| formula | symmetry | case | theory | remark | energy relative to the P-3m1 order with 29% unlike pairs [meV/atom] |
|---|---|---|---|---|---|
| Sn<sub>2</sub>As<sub>2</sub>Se<sub>5</sub> | No. 164 | ordered P-3m1 structure with 0% unlike-atom pairs | PBEsol | doubtful: it includes the strain energy of another functional's geometry | 34.72 |